Simulation summary

## gas-phase reaction In(NMe2)3 + H2O → In(NMe2)2(OH) + HNMe2
ωB97M-V//PBE0-D3(BJ) results
remark: not checked against measurements; the saddle lies below the separated products; the reactants first form a complex; the barrier from the reactants' complex may be much higher
Δ‡G (one step, 298 K, 1 bar, from separated reactants): 0.0 kJ mol⁻¹
Δ‡G (one step, 500 K, 1 bar, from separated reactants): 30 kJ mol⁻¹